formula  symmetry  case  method  remark  result
WSiC2  P3m1  at 8 GPa  PBEsol  -  DOS near E_F (about ±0.4 eV) 0.325 states/eV per atom
C1 Cr1 N1 Ti1  Cm  -  PBEsol  -  DOS near E_F (about ±0.4 eV) 0.401 states/eV per atom; maximum spin magnetic moment on a single atom 1.718 μB
Hf2ZrMoN4  P3m1  -  LDA  -  DOS near E_F (about ±0.4 eV) 0.408 states/eV per atom
Pd1 Si1 W1  Pnma  (001) in-plane biaxial strain of -1%  PBE  -  DOS near E_F (about ±0.4 eV) 0.535 states/eV per atom; strain-induced change in total energy 2.614 meV per atom; mean in-plane stress (negative in compression) -2.698 GPa
Hf2 Nb1 O8 Zr1  P-4m2  (110) in-plane biaxial strain of -1%  PBEsol  doubtful  DOS near E_F (about ±0.4 eV) 0.258 states/eV per atom
Mo3 Nb1 Se8  Pmm2  uniaxially strained by +3% along [001]  PW91  doubtful  DOS near E_F (about ±0.4 eV) 0.268 states/eV per atom
Co7 Ge6 Hf4  Im-3m  (110) in-plane biaxial strain of -2.4%  PBE  doubtful: the average over energy may be far from the value at the Fermi level itself, and can even change the other way  DOS near E_F (about ±0.4 eV) 0.431 states/eV per atom
CsLaBi2O7  P4/mmm  on the lattice of CsLaNb2O7  PBE  doubtful  DOS near E_F (about ±0.4 eV) 0.081 states/eV per atom
TaNbCo4  P-6m2  -2.4% biaxial strain in the (0001) plane  PBE  -  DOS near E_F (about ±0.4 eV) 1.414 states/eV per atom; maximum spin magnetic moment on a single atom 0.000 μB
Mo4 Se1 Te7  Pm  uniaxially strained by -0.5% along [100]  optB88-vdW  -  DOS near E_F (about ±0.4 eV) 0.364 states/eV per atom
Rh5 Ti3  Pbam  strained +2.25% in shear between [100] and [001]  LDA  -  DOS near E_F (about ±0.4 eV) 0.524 states/eV per atom
La1 P12 Ru4  Im-3  (001) in-plane biaxial strain of -0.5%  optB88-vdW  doubtful  DOS near E_F (about ±0.4 eV) 0.186 states/eV per atom
In2 Sn1 Ti12 Tl1  P-6m2  -  r²SCAN+SOC  -  DOS near E_F (about ±0.4 eV) 1.039 states/eV per atom
VO2  I4/mmm  no spin  TPSS  -  DOS near E_F (about ±0.4 eV) 0.641 states/eV per atom
NbMo3N4  C2/m  -0.5% biaxial strain in the (010) plane  PBE  -  DOS near E_F (about ±0.4 eV) 0.447 states/eV per atom; strain-induced change in total energy 1.103 meV per atom; mean in-plane stress (negative in compression) -3.429 GPa
O12 Ta5  C2  -  PBE  -  DOS near E_F (about ±0.4 eV) 0.262 states/eV per atom